Computed values

With MEAM (force field), we obtain for Ti₃Ni (space group P6₃/mmc) a volume per atom of 15.3 Å3/atom. With r2SCAN+D3(BJ)+SOC, we obtain for vanadium replacing tantalum (site 2 of 2) in 4Hb-tantalum diselenide (25% V) (remark: doubtful) an average DOS within approximately ±0.4 eV of the Fermi level of 0.432 states/eV per atom, a net spin magnetic moment per cell of 1.812 μ_B, a largest single-site spin moment (m_max) of 1.298 μ_B and a largest absolute orbital contribution to an atom's magnetic moment of 0.012 μ_B. With r2SCAN+rVV10, we obtain for bismuth replacing tin in SnSbAs₂ (space group R3m) (1 in 7) an average DOS within approximately ±0.4 eV of the Fermi level of 0.373 states/eV per atom. Calculations on W substituting for Y in YB6 (space group Pm-3m) (1 in 4) with r2SCAN+rVV10 yield an average DOS within approximately ±0.4 eV of the Fermi level of 0.173 states/eV per atom. With PET-OMAD-S (machine-learned potential), we obtain for SnGe4S4Te (space group R3m) a volume per atom of 21.5 Å3/atom. Calculations on Ca₈Ga₂Si (space group C2/m) with MACE-MPA-0 (machine-learned potential) yield an arithmetic mean of the Voigt and Reuss shear moduli of 14.42 GPa, a VRH Young's modulus of 36.60 GPa, a Poisson's ratio (Hill) of 0.269, a polycrystalline longitudinal sound velocity of 4.316 km s⁻¹, a vt (polycrystal) of 2.425 km s⁻¹ and a Debye temperature (elastic) of 258.4 K. With DFT (LDA), we obtain for the (101) surface plane of Ta₂Pt (space group I4/mcm) (12.0 Å film) an average DOS within approximately ±0.2 eV of the Fermi level of 0.933 states/eV per atom. With DFT (r2SCAN), we obtain for chalcopyrite MgSnAs₂ an E_form of -0.42 eV/atom. With DFT (r2SCAN), we obtain for sulfur replacing oxygen (next to 1 Ti) in potassium dititanate (space group C2/m) (1 in 20) a substitution energy of 2.45 eV. With mBEEF, we obtain for gallium replacing magnesium in BaMgH₄ (space group Cmcm) (1 in 8) (remark: doubtful: it includes the strain energy of another functional's geometry) a substitution energy of 2.54 eV. With DFT (r2SCAN), we obtain for the (100) surface plane of BaAg₂BSe₄ (space group I4̄2m) (10.2 Å film) an average DOS within approximately ±0.2 eV of the Fermi level of 0.390 states/eV per atom. With DFT-PBEsol, we obtain for the (100) surface plane of In₂Ga₃Sb₅ (space group I4̄m2) (8.9 Å film) an electron affinity (EA) of 4.05 eV. Calculations on the (010) surface plane of BaSn₂Te₃ (space group P1̄) (14.0 Å film) with DFT-PBEsol yield an ionization potential of 5.31 eV. With WC, we obtain for the (110) surface of RuPt (space group P4/nmm) (7.6 Å film) (remark: doubtful: it includes the strain energy of another functional's geometry) a surface energy per unit area of 3.02 J/m2. Calculations on a sheet of Pd2GeO6 with hybrid DFT (HSE06) yield an electron affinity (EA) of 5.93 eV. With hybrid DFT (HSE06), we obtain for the (112̄0) surface plane of BaSrTe₂ (space group R3m) (9.4 Å film) a calculated direct gap Eg,dir of 2.623 eV. With HISS, we obtain for the (010) surface of GdSi (space group Pnma) (3.8 Å film) (remark: doubtful: it includes the strain energy of another functional's geometry) a surface energy per unit area of 1.25 J/m2. With DFT (r2SCAN), we obtain for a neutral iridium vacancy in Zr₂Ir (space group I4/mcm) (24-atom cell, Zr-rich) a formation energy E_f of 1.46 eV. Calculations on CrNi₇ (space group P6̄m2) with DFT-PBEsol yield an average DOS within approximately ±0.4 eV of the Fermi level of 1.796 states/eV per atom, a spin polarisation of the electronic states near the Fermi level of 3.77 % and a largest single-site spin moment (m_max) of 1.089 μ_B. With DFT (r2SCAN), we obtain for the (112̄0) surface plane of TaWN₂ (space group P3m1) (7.5 Å film) (remark: doubtful: the cells may differ in a second way, such as a distortion that only some of them made, so their differences needn't come from the stated change) a surface energy per unit area of 1.29 J/m2. Calculations on scandium replacing strontium in SrMgH₄ (space group Cmc2₁) (1 in 8) with DFT-PBEsol (remark: doubtful: the result may have an error that comes from the set-up or the analysis) yield a mean distance between the dopant and its 10 nearest neighbours of 2.306 Å. With BEEF-vdW, we obtain for a neutral hafnium vacancy (next to 6 N) in Hf₃AlCN (space group P3̄m1) (48-atom cell) an average DOS within approximately ±0.4 eV of the Fermi level of 0.325 states/eV per atom. With DFT-PBEsol, we obtain for Cd₄Zn₄Te₃S₅ (space group Cm) a directional harmonic mean hole mass ⟨1/mh*⟩⁻¹ of 0.318 m_e and a ΔE_mix vs. P3m1 CdZnTe₂ and P3m1 CdZnS₂ of 30.64 meV per atom. Calculations on W₄Pt₄Ag₃Au (space group I4mm) with DFT-PBEsol yield a volume per atom of 15.7 Å3/atom. With BEEF-vdW, we obtain for the (100) surface plane of YFeSi (space group P4/nmm) (6.0 Å film) (remark: doubtful: it includes the strain energy of another functional's geometry) a surface energy per unit area of 1.77 J/m2. With DFT (r2SCAN), we obtain for the (001) surface plane of Zr₂MoGe₆ (space group C222) (6.9 Å film) a surface energy per unit area of 1.51 J/m2. With HSE12, we obtain for AgZn₄ (space group I4/mmm) an average DOS within approximately ±0.2 eV of the Fermi level of 0.217 states/eV per atom. With r2SCAN+rVV10, we obtain for a neutral O vacancy (site 5 of 5) in TaNbO5 (space group Cc) (28-atom cell, from the pure elements) a formation energy E_f of 4.90 eV. Calculations on the (11-20) surface of MnPtGe (space group P-6m2) (10.6 Å film) with DFT-PBEsol yield a net magnetic moment μ of 1.23 μB/atom. With DFT (r2SCAN), we obtain for Cu substituting for Cd (site 3 of 4) in Cd4Zn2Se3Te3 (space group P3m1) (1 in 12) a substitution energy of 1.10 eV. Calculations on HfNbInC (space group P3̄m1) with DFT-PBEsol yield an average DOS within approximately ±0.4 eV of the Fermi level of 0.338 states/eV per atom. With DFT-PBEsol, we obtain for IrCo7 (space group R-3m) a vt (polycrystal) of 3.302 km s⁻¹ and a Debye temperature (elastic) of 491.1 K.